Calculated properties

[DFT (LDA)] GaAl2As2Sb (space group P1), Zn on the Ga site (next to 3 As and 1 Sb), on 1 of 4 sublattice sites: computed widest gap near the Fermi level = 0.254 eV, computed gap between filled and empty levels = 0.000 eV
[hybrid DFT (HSE06)] LaPtBN (space group P4/nmm), (100) face, 3.8 Å thin film: computed band gap = 0.00 eV [experiment: bulk LaPtBN (P4/nmm): band gap = 0 eV (a metal, no gap)]
[hybrid DFT (HSE06)] Ba2Cd (space group I4/mmm), In substituting for Cd, 1 in 9: density of states within about 0.4 eV of the Fermi level = 0.845 states/eV per atom
[GW (G0W0 from r2SCAN)] half-Heusler TiNiGe (space group F-43m): computed band gap = 1.12 eV